cubic CuCo₃O (No. 221) was studied in DFT (PBEsol), where its density ρ equals 8.336 g cm⁻³, its average nearest-neighbor distance ⟨d_NN⟩ equals 2.009 angstrom, its a-axis lattice constant equals 3.710 angstrom and its average nearest-neighbor distance at the 2-coordinate Co site equals 1.855 angstrom.